Computed values

| compound | symmetry | system | theory | remark | result |
|---|---|---|---|---|---|
| CsCl-type ruthenium aluminide | - | - | RPBE | not checked against measurements | specific Sharvin conductance, (001) plane 1.24 ×10¹⁵ S/m²; specific Sharvin conductance, (110) plane 1.33 ×10¹⁵ S/m²; specific Sharvin conductance, (111) plane 1.35 ×10¹⁵ S/m²; mean ballistic G/A, averaged over all planes 1.31 ×10¹⁵ S/m² |
| MnP-type molybdenum monoarsenide | - | relaxed using the r2SCAN functional, b the shortest axis and c the longest | HSE06 hybrid DFT | - | specific Sharvin conductance, (001) plane 0.272 ×10¹⁵ S/m²; specific Sharvin conductance, (100) plane 0.407 ×10¹⁵ S/m²; specific Sharvin conductance, (010) plane 0.370 ×10¹⁵ S/m²; specific Sharvin conductance, (110) plane 0.380 ×10¹⁵ S/m²; specific Sharvin conductance, (101) plane 0.354 ×10¹⁵ S/m²; specific Sharvin conductance, (011) plane 0.358 ×10¹⁵ S/m² |
| Rh | Fm-3m | - | LAK | not checked against measurements | specific Sharvin conductance, (001) plane 2.40 ×10¹⁵ S/m²; specific Sharvin conductance, (110) plane 2.34 ×10¹⁵ S/m²; specific Sharvin conductance, (111) plane 2.23 ×10¹⁵ S/m²; mean ballistic G/A, averaged over all planes 2.34 ×10¹⁵ S/m² |
| dihafnium silicide | #140 | r2SCAN-relaxed structure | HSE06 hybrid DFT | - | specific Sharvin conductance, (001) plane 0.483 ×10¹⁵ S/m²; specific Sharvin conductance, (100) plane 0.252 ×10¹⁵ S/m²; specific Sharvin conductance, (110) plane 0.246 ×10¹⁵ S/m²; specific Sharvin conductance, (101) plane 0.423 ×10¹⁵ S/m²; specific Sharvin conductance, (111) plane 0.385 ×10¹⁵ S/m² |
| W5Si3 | I4/mcm | - | r2SCAN meta-GGA | not checked against measurements | specific Sharvin conductance, (001) plane 0.427 ×10¹⁵ S/m²; specific Sharvin conductance, (100) plane 0.496 ×10¹⁵ S/m²; specific Sharvin conductance, (110) plane 0.474 ×10¹⁵ S/m²; specific Sharvin conductance, (101) plane 0.455 ×10¹⁵ S/m²; specific Sharvin conductance, (111) plane 0.464 ×10¹⁵ S/m²; mean ballistic G/A, averaged over all planes 0.477 ×10¹⁵ S/m² |
| YCoGa5 | #123 | r2SCAN-relaxed structure | r2SCAN meta-GGA | - | specific Sharvin conductance, (001) plane 0.324 ×10¹⁵ S/m²; specific Sharvin conductance, (100) plane 0.477 ×10¹⁵ S/m²; specific Sharvin conductance, (110) plane 0.513 ×10¹⁵ S/m²; specific Sharvin conductance, (101) plane 0.456 ×10¹⁵ S/m²; specific Sharvin conductance, (111) plane 0.489 ×10¹⁵ S/m² |
| Ba3CrN3 | #176 | r2SCAN-relaxed structure | HSE06 hybrid DFT | the structure isn't fully relaxed | specific Sharvin conductance, (0001) plane 0.129 ×10¹⁵ S/m²; specific Sharvin conductance, (10-10) plane 0.0128 ×10¹⁵ S/m²; specific Sharvin conductance, (11-20) plane 0.0126 ×10¹⁵ S/m²; specific Sharvin conductance, (10-11) plane 0.103 ×10¹⁵ S/m² |
| Zr2CuSi4 | Cmcm | r2SCAN structure, axes c < a < b | LAK | - | specific Sharvin conductance, (111) plane 0.339 ×10¹⁵ S/m² |
| C14 Laves phase YRe2 | - | r2SCAN-relaxed structure | LAK | - | specific Sharvin conductance, (0001) plane 0.586 ×10¹⁵ S/m²; specific Sharvin conductance, (10-10) plane 0.455 ×10¹⁵ S/m²; specific Sharvin conductance, (11-20) plane 0.470 ×10¹⁵ S/m²; specific Sharvin conductance, (10-11) plane 0.528 ×10¹⁵ S/m² |
| TaNiAs | #62 | relaxed using the r2SCAN functional, b the shortest axis and c the longest | DFT (PBEsol) | - | specific Sharvin conductance, (111) plane 0.155 ×10¹⁵ S/m² |
| BaAg | #62 | crystal structure from r²SCAN, cell edges b, c, a in order of increasing length | LAK | - | specific Sharvin conductance, (111) plane 0.253 ×10¹⁵ S/m² |
| Mg3Au | #185 | r2SCAN-relaxed structure | r2SCAN meta-GGA | - | specific Sharvin conductance, (0001) plane 0.404 ×10¹⁵ S/m²; specific Sharvin conductance, (10-10) plane 0.470 ×10¹⁵ S/m²; specific Sharvin conductance, (11-20) plane 0.484 ×10¹⁵ S/m²; specific Sharvin conductance, (10-11) plane 0.461 ×10¹⁵ S/m² |
| SrPdSn3 | #107 | r2SCAN-relaxed structure | LAK | - | specific Sharvin conductance, (001) plane 0.310 ×10¹⁵ S/m²; specific Sharvin conductance, (100) plane 0.412 ×10¹⁵ S/m²; specific Sharvin conductance, (110) plane 0.412 ×10¹⁵ S/m²; specific Sharvin conductance, (101) plane 0.407 ×10¹⁵ S/m²; specific Sharvin conductance, (111) plane 0.408 ×10¹⁵ S/m² |
| tungsten aluminum boride MAB phase | - | relaxed using the r2SCAN functional, c the shortest axis and b the longest | r2SCAN meta-GGA | - | specific Sharvin conductance, (001) plane 0.313 ×10¹⁵ S/m²; specific Sharvin conductance, (100) plane 0.442 ×10¹⁵ S/m²; specific Sharvin conductance, (010) plane 0.194 ×10¹⁵ S/m²; specific Sharvin conductance, (110) plane 0.433 ×10¹⁵ S/m²; specific Sharvin conductance, (101) plane 0.380 ×10¹⁵ S/m²; specific Sharvin conductance, (011) plane 0.308 ×10¹⁵ S/m² |
| TaReSi | #189 | r2SCAN-relaxed structure | HSE06 hybrid DFT | - | specific Sharvin conductance, (0001) plane 0.500 ×10¹⁵ S/m²; specific Sharvin conductance, (10-10) plane 0.347 ×10¹⁵ S/m²; specific Sharvin conductance, (11-20) plane 0.352 ×10¹⁵ S/m²; specific Sharvin conductance, (10-11) plane 0.495 ×10¹⁵ S/m² |
| inverse perovskite Ti3InC | - | r2SCAN-relaxed structure | r2SCAN meta-GGA | - | specific Sharvin conductance, (001) plane 0.467 ×10¹⁵ S/m²; specific Sharvin conductance, (110) plane 0.441 ×10¹⁵ S/m²; specific Sharvin conductance, (111) plane 0.439 ×10¹⁵ S/m² |